Computed values

Formula  Method  Remark  Electron barrier [eV]  Hole barrier [eV]
Au (110) (Fm-3m) on Sr2SnS4 (100) (Ama2), fit 2  r2SCAN+rVV10 with HSE06 band edges  this method failed a lab check: a barrier's change between two metals on one substrate  0.974  2.61